Task: estimate the r²SCAN+rVV10 (on a learned potential's structures, which DFT didn't relax again where its forces were small, with any size correction from that potential's own relaxations) result for scandium hafnium antimonide (ScHfSb) (P4/nmm, #129) (ion: Hf, by: vacancy, directions: 1) (remark: here with no correction for the supercell's size).
Answer: migration barrier for Hf by vacancies along the easiest path 0.87 eV

Q: What does DFT (r2SCAN) give for Y16Si12S (P1) (no spin)?
A: The volume is 24.0 Å³/atom.

Q: What does DFT (r2SCAN) give for a dilute solid solution of chromium in zirconium silicide (Zr3Si) (P4_2/n, #86)?
A: The heat of solution of Cr on Si's site is 1.00 eV, the heat of solution of Cr on Si's site at saturation is 1.00 eV, the change of volume by one atom of Cr on Si's site is 3.8 Å³ and the binding energy of Cr on Si's site with a vacancy is 0.17 eV.

Task: estimate the DFT (r2SCAN) result for CuIn3As2Se2(100) surface (P-4m2, #115).
Answer: adsorption energy of whole H2 in r2SCAN -0.06 eV

Q: What does DFT (r2SCAN) give for a (100)-oriented surface of sodium aluminum antimonide (Na7Al2Sb5) (P2_1/m, #11) (remark: on (100), C next to Na, H to Na and Sb)?
A: The barrier to splitting adsorbed CH4 in r2SCAN is 1.61 eV, the barrier to splitting gaseous CH4 in r2SCAN is 1.507 eV and the transition-state energy for splitting CH4 in r2SCAN is 1.51 eV.

Q: What does DFT (r2SCAN) give for silver magnesium indium oxide (Ag16Mg7InO32) (I-4, #82)?
A: The density is 6.50 g/cm³, the energy above competing phases is 86 meV/atom, the cohesive energy is 3.52 eV/atom and the states at Fermi level is 0.16 per eV per atom.

Q: What does r²SCAN+rVV10 give for a (112)-oriented surface of lanthanum platinum germanide (LaPt2Ge2) (P4/nmm, #129)?
A: The work function is 3.98 eV.

Q: What does r²SCAN, for its lowest face give for vanadium gallium carbide (V4GaC3) (P6_3/mmc, #194)?
A: The surface energy is 2.02 J/m² and the work function is 4.23 eV.

Q: What does DFT (r2SCAN) give for ZrPd3 intermetallic (Pm-3m, #221)?
A: The density is 10.66 g/cm³, the energy above competing phases is 27 meV/atom, the cohesive energy is 5.32 eV/atom and the states at Fermi level is 0.25 per eV per atom.

Task: estimate the the study of adsorption in HSE06+D4 (starting from r²SCAN's structures) result for the (130) surface of La3Cu3In (Cmcm).
Answer: adsorption energy of H by HSE06+D4 -1.03 eV, adsorption energy of CH3 by HSE06+D4 -0.17 eV and adsorption energy of H less that of CH3 by HSE06+D4 -0.86 eV

Task: estimate the r²SCAN+U result for BiW7(P2O7)8 (P-1, #2).
Answer: shear modulus 41 GPa and Young's modulus 100 GPa

Q: What does DFT (r2SCAN) give for TbNi2In intermetallic (Pmma, #51)?
A: The shear modulus is 47 GPa and the Young's modulus is 123 GPa.

Task: estimate the DFT (r2SCAN) result for a (001)-oriented surface of europium germanide (Eu2Ge) (Pnma, #62) (remark: on (001), with the saddle 0.02 eV below the gas).
Answer: barrier to splitting gaseous NH3 in r2SCAN 0.00 eV

Task: estimate the DFT (r2SCAN) result for Ca5Sb2Te2 (C2/m, #12).
Answer: energy of formation -1.39 eV/atom

Q: What does DFT (r2SCAN) give for YHf3N4 (R-3m)?
A: The volume is 12.2 Å³/atom.

Q: What does DFT (r2SCAN) give for CuGaOS (P2_1/c, #14)?
A: The electronic permittivity by r2SCAN is 6.23.